Calculated properties

According to r2SCAN, CsCl-type LaAg (space group No. 221) has a single-crystal elastic constant C66 of 22.0 GPa. At the r2SCAN level, potassium (space group No. 229) shows a single-crystal elastic constant C66 of 2.5 GPa. At the r2SCAN level, beryllium aluminate (space group No. 62) shows a single-crystal elastic constant C66 of 150 GPa.